Computed values

Formula & Case & Method & Remark & Log10 of the net rate per site in s⁻¹, ignoring competing reactions (150 °C) & Log10 of the net rate per site in s⁻¹, ignoring competing reactions (250 °C) & Log10 of the net rate per site in s⁻¹, ignoring competing reactions (350 °C) \\
\hline
a-SiO$_2$ with an OH site density of 4.1 sites/nm² & reaction O-H* + Hf(MeCp)2Me(OMe) → O-Hf(MeCp)2(OMe)* + CH4 (Hf(MeCp)2Me(OMe) = methoxo(methyl)bis(methylcyclopentadienyl)hafnium) at a full inhibitor layer of trimethoxy(propyl)silane (bound by Si(nPr)(OMe)3 + H* → SiC5H13O2* + CH4O; 2.8 per nm²), 1.45 nm² periodic slab, gas held at 10 Pa & transition-state theory on r2SCAN+rVV10 & not checked against measurements; a structure isn't fully relaxed; from a constrained structure, not a true saddle; one patch of a glass that a learned potential made; the final products' energy is unknown; the slab has a lower form; with estimated vibrations & -44.8 & -37.0 & -31.6 \\
bare Ru(0001) & reaction Ru(cymene)(chd) → Ru(cymene)* + chd* (Ru(cymene)(chd) = (1,3-cyclohexadiene)(p-cymene)ruthenium) at a full inhibitor layer of bis(dimethylamino)dimethylsilane (bound by SiMe2(NMe2)2 → SiC6H17N2* + ½ H2; 1.9 per nm²), 1.57 nm² cell, gas at 10 Pa & transition-state theory on rev-vdW-DF2//r2SCAN+rVV10 & not checked against measurements; from a constrained structure, not a true saddle; the final products' energy is unknown; the inhibitors move aside, over an unknown barrier; the top may be a constrained point on the way into the layer; with estimated vibrations & -49.3 & -40.4 & -34.3 \\
OH/NH-covered β-Si$_3$N$_4$(0001), with 6.0 OH nm⁻² and 6.0 NH nm⁻² & reaction [C4H12NSi]* + Ru(tmm)(CO)3 → [C4H12NSi]Ru(tmm)(CO)2* + CO (Ru(tmm)(CO)3 = tricarbonyl(trimethylenemethane)ruthenium) at a full inhibitor layer of bis(dimethylamino)dimethylsilane (bound by SiMe2(NMe2)2 + H* → SiC4H12N* + C2H7N; 2.0 per nm²), less one molecule per cell,, 1.50 nm² periodic slab, gas held at 10 Pa & transition-state theory on HSE06-D3(BJ)//r2SCAN+rVV10 & not checked against measurements; an unconfirmed saddle; the slab has a lower form; with estimated vibrations & -22.5 & -18.4 & -15.6 \\